Simulation summary

Crystal; System; Functional; Remark; Result
In-Ga-Zn oxide (amorphous, 1:1:2 metal atomic ratio); "O atom (bonded to 1 In, 1 Ga and 1 Zn; 3.26 Å from the defect) at an O vacancy holding one H (charge +1; as H on metal; the missing O was bonded to 2 Ga and 1 Zn; nearest metals Ga at 1.8 Å, Ga at 2.1 Å, Ga at 3.2 Å, Zn at 3.4 Å and Zn at 3.4 Å)"; LAK on r²SCAN geometries; "such values missed their lab check; a learned potential made the glass; includes a lasting rearrangement of the glass"; quadrupole coupling C_Q of ¹⁷O 4.72 MHz
amorphous InGaZnO4 of low density (4.75 g/cm³); O atom (bonded to 1 In, 1 Ga and 2 Zn at 1.84 to 2.25 Å), defect-free, quenched sample 6; HSE06 on r²SCAN geometries; "such values missed their lab check; a learned potential made the glass"; quadrupole coupling C_Q of ¹⁷O -2.82 MHz
In-Ga-Zn oxide (amorphous, 3:1:1 metal atomic ratio); "O atom (bonded to 3 In and 1 Zn; 3.10 Å from the defect) at an O vacancy (charge 0; the missing O was bonded to 2 In, 1 Ga and 1 Zn; nearest metals In at 1.4 Å, Ga at 1.7 Å, Zn at 2.5 Å, In at 2.5 Å and In at 3.7 Å)"; HSE06 on r²SCAN geometries; "such values missed their lab check; a learned potential made the glass"; quadrupole coupling C_Q of ¹⁷O 2.40 MHz
amorphous In-Zn oxide (In:Zn = 1:2); O atom (bonded to 2 In and 2 Zn at 1.90 to 2.09 Å), defect-free, quenched sample 2; r²SCAN with semicore states; "such values missed their lab check; a learned potential made the glass"; quadrupole coupling C_Q of ¹⁷O 2.26 MHz
amorphous InZnO_x (In/Zn = 1/5); "O atom (bonded to 3 In and 1 Zn; 2.77 Å from the defect) at an O vacancy (charge +2; the missing O was bonded to 3 In and 2 Zn; nearest metals In at 2.5 Å, In at 2.5 Å, Zn at 2.5 Å, In at 2.6 Å and Zn at 2.7 Å)"; LAK on r²SCAN geometries; "such values missed their lab check; a learned potential made the glass"; quadrupole coupling C_Q of ¹⁷O 4.39 MHz
amorphous In-Ga-Zn oxide (In:Ga:Zn = 2:1:1); "O atom (bonded to 4 In; 2.51 Å from the defect) at interstitial H (charge +1; as a hydroxyl; nearest metals Zn at 2.3 Å, In at 2.6 Å, In at 2.7 Å, In at 2.9 Å and In at 2.9 Å)"; LAK on r²SCAN geometries; "such values missed their lab check; a learned potential made the glass"; quadrupole coupling C_Q of ¹⁷O -3.66 MHz
In-Ga-Zn oxide (amorphous, 1:2:1 metal atomic ratio); "O atom (bonded to 3 Ga; 3.52 Å from the defect) at an O vacancy (charge 0; the missing O was bonded to 1 In, 2 Ga and 1 Zn; nearest metals Ga at 1.6 Å, In at 1.7 Å, Ga at 2.1 Å, Zn at 2.5 Å and Zn at 3.6 Å)"; HSE06 on r²SCAN geometries; "such values missed their lab check; a learned potential made the glass"; quadrupole coupling C_Q of ¹⁷O 5.76 MHz
amorphous InZnO_x (In/Zn = 1/1); O atom (bonded to 1 In and 2 Zn at 1.90 to 2.16 Å), pristine structure from quench run 4; LAK on r²SCAN geometries; "such values missed their lab check; a learned potential made the glass"; quadrupole coupling C_Q of ¹⁷O -2.58 MHz
amorphous In-Ga-Zn oxide (In:Ga:Zn = 10:1:1); "O atom (bonded to 3 In; 3.37 Å from the defect) at an O vacancy (charge 0; the missing O was bonded to 4 In; nearest metals In at 2.0 Å, In at 2.0 Å, In at 2.5 Å, In at 3.0 Å and Zn at 3.4 Å)"; HSE06 on r²SCAN geometries; "such values missed their lab check; a learned potential made the glass; it may ionize in a larger cell"; quadrupole coupling C_Q of ¹⁷O 5.00 MHz
amorphous Ga2O3; "O atom (bonded to 3 Ga; 2.97 Å from the defect) at interstitial H (charge +1; as a hydroxyl; nearest metals Ga at 2.3 Å, Ga at 2.4 Å, Ga at 2.4 Å, Ga at 2.8 Å and Ga at 3.0 Å)"; LAK on r²SCAN geometries; "such values missed their lab check; a learned potential made the glass"; quadrupole coupling C_Q of ¹⁷O 6.07 MHz
amorphous InGaO_x (In/Ga = 1/2); "O atom (bonded to 2 In and 2 Ga; 3.69 Å from the defect) at interstitial H (charge -1; as a hydroxyl; nearest metals In at 2.4 Å, In at 2.7 Å, In at 2.7 Å, In at 2.8 Å and In at 3.0 Å)"; r²SCAN; "such values missed their lab check; a learned potential made the glass; it may ionize in a larger cell; metals trap two of the electrons, and in HSE06 such forms are almost never as stable as charge +1; includes a lasting rearrangement of the glass"; "quadrupole coupling C_Q of ¹⁷O 4.26 MHz; field-gradient asymmetry η 0.25"
In-Ga-Zn oxide (amorphous, 4:1:1 metal atomic ratio); "O atom (bonded to 4 In; 2.63 Å from the defect) at interstitial H (charge +1; as a hydroxyl; nearest metals In at 2.4 Å, In at 2.8 Å, In at 2.8 Å, In at 2.9 Å and Ga at 3.0 Å)"; LAK on r²SCAN geometries; "such values missed their lab check; a learned potential made the glass"; quadrupole coupling C_Q of ¹⁷O -1.53 MHz
In-Ga-Zn oxide (amorphous, 4:2:3 metal atomic ratio); "O atom (bonded to 2 In, 1 Ga and 1 Zn; 3.96 Å from the defect) at an O vacancy holding one H (charge +1; as H on metal; the missing O was bonded to 2 In and 1 Zn; nearest metals In at 2.0 Å, Zn at 2.1 Å, In at 2.1 Å, Ga at 3.5 Å and In at 3.5 Å)"; HSE06 on r²SCAN geometries; "such values missed their lab check; a learned potential made the glass"; quadrupole coupling C_Q of ¹⁷O -2.11 MHz
amorphous In-Ga-Zn oxide (In:Ga:Zn = 1:1:4); "O atom (bonded to 1 In and 3 Zn; 2.96 Å from the defect) at interstitial H (charge -1; as a hydroxyl; nearest metals Ga at 2.5 Å, In at 2.5 Å, In at 2.6 Å, In at 2.7 Å and Zn at 2.8 Å)"; HSE06 on r²SCAN geometries; "such values missed their lab check; a learned potential made the glass; it may ionize in a larger cell; metals trap two of the electrons, and in HSE06 such forms are almost never as stable as charge +1; includes a lasting rearrangement of the glass; the sign means little, as η is near 1"; quadrupole coupling C_Q of ¹⁷O -1.24 MHz
In-Ga-Zn oxide (amorphous, 2:1:2 metal atomic ratio); O atom (bonded to 1 Ga and 3 Zn at 1.86 to 2.15 Å), pristine structure from quench run 4; r²SCAN; "such values missed their lab check; a learned potential made the glass"; "quadrupole coupling C_Q of ¹⁷O 3.02 MHz; field-gradient asymmetry η 0.41"
amorphous In-Ga-Zn oxide (In:Ga:Zn = 1:3:6); O atom (bonded to 1 Ga and 2 Zn at 1.81 to 1.89 Å), defect-free, quenched sample 4; r²SCAN with semicore states; "such values missed their lab check; a learned potential made the glass"; quadrupole coupling C_Q of ¹⁷O 4.99 MHz
In-Ga-Zn oxide (amorphous, 3:1:2 metal atomic ratio); "O atom (bonded to 1 In, 1 Ga and 2 Zn; 3.64 Å from the defect) at an O vacancy holding two H (charge +2; as one H on metal and a hydroxyl; the missing O was bonded to 4 In; nearest metals In at 2.0 Å, In at 2.2 Å, In at 2.3 Å, In at 2.5 Å and Ga at 3.5 Å)"; LAK on r²SCAN geometries; "such values missed their lab check; a learned potential made the glass; includes a lasting rearrangement of the glass"; quadrupole coupling C_Q of ¹⁷O -2.00 MHz
amorphous GaZnO_x (Ga/Zn = 1/2); "O atom (bonded to 2 Ga and 1 Zn; to 2 Ga and 2 Zn without the defect; 3.69 Å from the defect) at an O vacancy holding one H (charge +1; as H on metal; the missing O was bonded to 2 Ga and 1 Zn; nearest metals Ga at 1.8 Å, Zn at 1.9 Å, Zn at 2.5 Å, Ga at 3.2 Å and Zn at 3.6 Å)"; r²SCAN; "such values missed their lab check; a learned potential made the glass; includes a lasting rearrangement of the glass"; "quadrupole coupling C_Q of ¹⁷O 3.05 MHz; field-gradient asymmetry η 0.86"
In-Ga-Zn oxide (amorphous, 1:4:1 metal atomic ratio); "O atom (bonded to 1 In, 1 Ga and 1 Zn; 3.36 Å from the defect) at an O vacancy (charge 0; the missing O was bonded to 1 In and 2 Ga; nearest metals In at 1.1 Å, Ga at 1.5 Å, Ga at 3.2 Å, Ga at 3.3 Å and Ga at 3.4 Å)"; LAK on r²SCAN geometries; "such values missed their lab check; a learned potential made the glass; includes a lasting rearrangement of the glass"; quadrupole coupling C_Q of ¹⁷O 3.63 MHz
amorphous In-Ga-Zn oxide (In:Ga:Zn = 2:2:1); O atom (bonded to 2 In and 1 Ga at 1.86 to 2.23 Å), defect-free, quenched sample 4; r²SCAN; "such values missed their lab check; a learned potential made the glass"; "quadrupole coupling C_Q of ¹⁷O 5.67 MHz; field-gradient asymmetry η 0.58"
In-Ga-Zn oxide (amorphous, 2:3:1 metal atomic ratio); O atom (bonded to 2 In, 1 Ga and 1 Zn at 1.86 to 2.39 Å), pristine structure from quench run 1; LAK on r²SCAN geometries; "such values missed their lab check; a learned potential made the glass; the sign means little, as η is near 1"; quadrupole coupling C_Q of ¹⁷O -2.73 MHz
amorphous InZnO_x (In/Zn = 1/3); O atom (bonded to 1 In and 3 Zn at 1.95 to 2.09 Å), pristine structure from quench run 3; r²SCAN; "such values missed their lab check; a learned potential made the glass"; "quadrupole coupling C_Q of ¹⁷O 1.92 MHz; field-gradient asymmetry η 0.52"
In-Ga-Zn oxide (amorphous, 5:1:3 metal atomic ratio); "O atom (neighbours Ga at 1.89 Å (which has 4 O), Zn at 2.02 Å (4 O), In at 2.24 Å (6 O), In at 2.35 Å (5 O); 3.54 Å from the defect) at an O vacancy holding one H (charge +1; as H on metal; the missing O was bonded to 3 In and 1 Zn; nearest metals Zn at 1.6 Å, In at 2.1 Å, In at 2.6 Å, Zn at 3.0 Å and In at 3.0 Å)"; r²SCAN; "such values missed their lab check; a learned potential made the glass; the sign means little, as η is near 1"; "quadrupole coupling C_Q of ¹⁷O 1.27 MHz; field-gradient asymmetry η 0.80"
amorphous InGaO_x (In/Ga = 1/5); "O atom (bonded to 1 In and 2 Ga; to 2 In and 2 Ga without the defect; 3.48 Å from the defect) at an O vacancy holding two H (charge +2; as one H on metal and a hydroxyl; the missing O was bonded to 1 In and 3 Ga; nearest metals Ga at 1.9 Å, Ga at 2.2 Å, Ga at 2.3 Å, In at 2.5 Å and Ga at 3.6 Å)"; r²SCAN; "such values missed their lab check; a learned potential made the glass"; "quadrupole coupling C_Q of ¹⁷O 5.19 MHz; field-gradient asymmetry η 0.47"